Computed values

* Ba2Cu3Ga (Pmm2): PBEsol ΔEf -0.07 eV atom⁻¹
* HfVW (P4/nmm): r2SCAN average volume per atom 16.9 Å^3/atom